F on O's site in amorphous InGaZnO4 (cooled at 3 K/ps) (at an O site originally bonded to In at 2.06 Å, In at 2.09 Å, In at 2.10 Å) was studied in r²SCAN (remark: a learned potential made the glass; not checked against measurements; one site in one model), where its energy of the oxygen vacancy filling reaction with half a molecule of F2 (defect charge 0 unfilled and +1 filled, Fermi level at the conduction band minimum, negative if favoured) equals -4.71 eV and its energy of the oxygen vacancy filling reaction with half a molecule of F2 (defect charge +2 unfilled and +1 filled, Fermi level at the conduction band minimum, negative if favoured) equals -5.03 eV.
Within r²SCAN, fluorine substituting for oxygen in amorphous indium gallium zinc oxide (In:Ga:Zn = 5:1:6) (mean over sites) (remark: a learned potential made the glass; not checked against measurements) is found to have an energy of the oxygen vacancy filling reaction with half a molecule of F2 (defect charge 0 unfilled and +1 filled, Fermi level at the conduction band minimum, negative if favoured) of -4.68 eV.